r²SCAN ΔSCF on r²SCAN+rVV10 geometries predicts that a surface Si atom (bonded to Si and 2 Ge, and to O of the adsorbate; 0.6 Å below the adsorbate-free surface's top heavy atom) beside intact adsorbed O2 on buckled-dimer Si0.5Ge0.5(100)p(2×2) surface without adsorbates (0.82 nm⁻² coverage) (remark: one random arrangement of the alloy; at best metastable, as a reacted form is lower) has a Si 2p3/2 binding energy (referenced to the vacuum level of the adsorbate-free surface, calibrated to one measured line) of 104.55 eV, a silicon 2p3/2 core-electron binding energy shift (ΔCEBE) from the same level in the substrate of 0.34 eV, an initial-state contribution to the Si 2p3/2 core-level shift relative to the substrate peak of 0.12 eV and a final-state (screening) contribution to the Si 2p3/2 binding energy shift from the substrate line of 0.22 eV.

HSE06 ΔSCF on r²SCAN+rVV10 geometries predicts that a surface Si atom (bonded to 3 N, and to N of the adsorbate; 0.2 Å below the adsorbate-free surface's top heavy atom; one of 2 alike) beside intact adsorbed HfCp(NMe2)3 on pristine (0001) facet of β-phase Si3N4 (0.67 nm⁻² coverage) (remark: its lab check passed, but had no case like this; the surface is metastable, as it has a lower form; partly dissociated, with a bond stretched by over 18%; at best metastable, as a reacted form is lower) has a Si 2p3/2 binding energy (referenced to the vacuum level of the adsorbate-free surface, calibrated to one measured line) of 106.99 eV and a silicon 2p3/2 core-electron binding energy shift (ΔCEBE) from the same level in the substrate of 0.18 eV.

r²SCAN ΔSCF on r²SCAN+rVV10 geometries predicts that a surface Si atom (bonded to 3 Si, and to F of the adsorbate; 2.1 Å below the adsorbate-free surface's top heavy atom) beside reacted ClF3 (split into Cl (on Si), 2 × F (on Si) and Cl2FSi (with Cl2Si from the slab, with no bond to the surface)) on (111) face of silicon whose topmost atoms each carry a single chlorine atom (0.87 nm⁻² coverage) (remark: other products may be lower) has a Si 2p3/2 binding energy (referenced to the vacuum level of the adsorbate-free surface, calibrated to one measured line) of 105.97 eV, a silicon 2p3/2 core-electron binding energy shift (ΔCEBE) from the same level in the substrate of 0.90 eV, an initial-state contribution to the Si 2p3/2 core-level shift relative to the substrate peak of 0.49 eV and a final-state (screening) contribution to the Si 2p3/2 binding energy shift from the substrate line of 0.41 eV.